Computed values

[DFT-r2SCAN] amorphous oxide with a metal composition of In:Ga:Zn = 5:1:6, H atom (of a hydroxyl; nearest O at 1.014 and 1.59 Å; its O has Zn at 2.02 Å (which has 4 O), In at 2.13 Å (5 O), In at 2.52 Å (6 O)) at interstitial H (charge +1; as a hydroxyl; nearest metals Zn at 2.5 Å, In at 2.5 Å, Ga at 2.6 Å, Zn at 2.7 Å and Zn at 3.0 Å) (remark: such values missed their lab check, which had only other elements; a learned potential made the glass; includes a lasting rearrangement of the glass): quadrupole coupling C_Q of ²H = 0.161 MHz, field-gradient asymmetry η = 0.07
[r2SCAN-D4//ωB97X-D3(BJ)] gas-phase ion-pair formation e⁻ + BMe2(SMe) → BMe2⁺ + SMe⁻ + e⁻ (remark: not checked against measurements): thermochemical threshold energy at 0 K = 8.76 eV
[PBE0-D3(BJ)//ωB97X-D3(BJ)] pre-abstraction complex for WO2Cl2 + SiH3 → WO2Cl + SiH3Cl (gas phase), multiplicity = 2 (remark: not checked against measurements; strong spin-orbit coupling is left out): enthalpy at 298 K relative to the separated reactants = -30.3 kJ/mol
[DFT (LDA)] polar orthorhombic (Pca21) Hf0.5Zr0.5O2 with Ga on 12.5% of the cation sites and compensating vacancies on 3.12% of the O sites, (111) growth plane, +2% biaxial strain, disorder represented by a single quasi-random Hf14Zr14Ga4O62 supercell (remark: not checked against measurements; the polar phase is strongly distorted): mean static permittivity (at fixed strain) = 32.4, static permittivity normal to the film (at fixed strain) = 31.6, mean optical permittivity = 5.13, static permittivity along the long axis a (at fixed strain) = 21.2, static permittivity along b (at fixed strain) = 30.1, static permittivity along the polar axis c (at fixed strain) = 45.8
[DFT-r2SCAN] cubic Y2O3 (space group Ia-3), vacancy of O, net spin 0 μB at charge 0 and 1 μB at charge -1 (remark: this method missed its lab check): transition level above valence band (0/-1) = 4.55 eV, transition level below conduction band (0/-1) = 0.13 eV
[optB88-vdW//rev-vdW-DF2] CH3CH2CH2CH2 adsorbed on Si-terminated ZrSi2(021) (axes c < a < b) (remark: the same calculation in rev-vdW-DF2 missed its lab check): formation energy (against CH4(g) and H2(g)) = 1.35 eV
[DFT-r2SCAN] Gd–Ti co-doped polar o-phase ZrO2 (Pca2_1) with Gd on 12.5% and Ti on 6.25% of cation sites, compensated by vacancies on 3.12% of O sites, fully relaxed, one Zr26Gd4Ti2O62 special quasirandom structure (SQS), single-domain, x_1 along the long axis and x_3 along P, with P referenced to fluorite (remark: not checked against measurements; the polar phase is strongly distorted): piezoelectric constant d33 = -0.8 pm/V, piezoelectric constant d31 = -1.6 pm/V, piezoelectric constant d32 = -0.8 pm/V, piezoelectric constant d15 = 0.3 pm/V, piezoelectric constant d24 = 11.4 pm/V, piezoelectric constant d33,f of a clamped film (along c) = -1.54 pm/V
[HSE06 on r2SCAN geometries] amorphous In-Ga-Zn oxide (In:Ga:Zn = 1:3:2), In atom (neighbours O at 2.05, 2.11, 2.13 and 2.29 Å; nearest metal Ga at 2.90 Å; 4.99 Å from the defect) with the most spin in its sphere at an O vacancy (charge +1; the missing O was bonded to 2 Ga and 1 Zn; nearest metals Zn at 2.0 Å, Ga at 2.3 Å, Ga at 2.4 Å, Ga at 3.0 Å and In at 3.4 Å) (remark: a learned potential made the glass; this form is never the stable one in HSE06): net s spin on the atom (in its PAW sphere) = 0.094 electrons, net p spin on the atom (in its PAW sphere) = 0.045 electrons, net d spin on the atom (in its PAW sphere) = 0.017 electrons
[r2SCAN+rVV10//rev-vdW-DF2] OH* → H* + O* on Si-terminated TaSi2(10-12) (remark: the same calculation in rev-vdW-DF2 missed its lab check): activation barrier from the adsorbed reactant = 0.93 eV
[PBEsol + SOC + Landauer transport] fcc Ir(111) / Al-terminated θ-CuAl2(110) junction, bottom-up layer order, 3:1 surface-cell ratio, up to 2% applied strain, close-packed rows parallel (remark: the same calculation in r2SCAN missed its lab check on sharp joins of pure metals; an idealized interface): specific resistance = 1.61 fΩ m², mean electron reflection probability (incident from the lower Ir) = 76.6 %, mean electron reflection probability (incident from the upper CuAl2) = 55.1 %, Landauer conductance per area = 0.4095 ×10¹⁵ S/m²
[HSE06//r2SCAN+rVV10] Si0.5Ge0.5(100)-(2×1), with one H on each dimer atom, after replacing 6.5 H per nm² by Br, 1.23 nm² cell (remark: one random arrangement of the alloy; r2SCAN+rVV10 missed its lab check on level shifts): highest occupied level of the slab's upper half (relative to vacuum) = -6.25 eV, lowest unoccupied level of the slab's upper half (relative to vacuum) = -4.59 eV
[ωB97M-V/SMD//B3LYP-D4] HF2⁻-induced splitting of Si(OSiH3)2Cl-OSiH3 (SiO2 model cluster) at its Si–O bond under aqueous conditions, with 3 extra explicit water molecules and 1 M etchant, via an associative route (remark: this method missed its lab check): Gibbs energy barrier at 25 °C (largest rise from the reactants or any minimum reached first) = 44.5 kJ/mol, log10 of the Eyring rate per bond in s⁻¹ (25 °C, 1 mol/L of etchant) = 5.0, log10 of the second-order Eyring rate constant per bond in L mol⁻¹ s⁻¹ (25 °C, dilute limit) = 5.0
[DFT-HSE06] GaN/SiO2 heterostructure formed on the polar surfaces of GaN, Si atom (bonded to 3 O at 1.60 to 1.66 Å and 1 Ga at 2.62 Å; 1.5 Å from the defect's centre; 1.8 Å into the amorphous SiO2 from the interface at the Ga face (0001) of GaN) at an O vacancy (charge 0; 1.2 Å into the amorphous SiO2 from the interface at the Ga face (0001) of GaN) in a stack (remark: one small model of the interface): intrinsic-atomic-orbital (IAO) charge of Si (ground state) = 1.43 e
[r2SCAN+rVV10] amorphous HfO2 with 6.7 OH/nm², reaction O-H* + MoOF4 → O-MoOF3* + HF, supercell area of 1.19 nm² (remark: this method missed its lab check on barriers; one patch of a glass that a learned potential made; the products lie above the transition state; the saddle covers only part of the step): transition-state energy (relative to the separated reactants) = -1.51 eV
[HSE06+rVV10 on r2SCAN+rVV10 geometries] single aluminum adatom on a suspended pristine graphene membrane (remark: the same calculation in r2SCAN+rVV10 missed its lab check; may not be converged): binding energy (at its deepest site, against the free atom, positive if bound) = 1.14 eV, energy relative to the free atom (at the transition state for passing through) = 8.01 eV
[transition-state theory on optB88-vdW//r2SCAN+rVV10 (no better than guessing on published processes)] bare W(110) versus amorphous Si3N4 with 4.3 NH2 and 4.3 NH per nm², initial uptake of MoCl5 after the inhibitor trichloro(propyl)silane (100 Pa; a full layer wherever it stays), precursor at 10 Pa (remark: r2SCAN+rVV10 missed its lab check on sticking probabilities; first steps on ideal surfaces, not a film's selectivity; one patch of a glass that a learned potential made; the slab has a lower form; this approach missed its lab check on selectivity; uptake on Si3N4 is rough; uptake on W(110) is rough): log10 of the uptake rate on W(110) over that on Si3N4 (250 °C) = 17.1